GaAl2P2As (Imm2) was studied in HSE06@PBE, where its computed band gap equals 2.14 eV.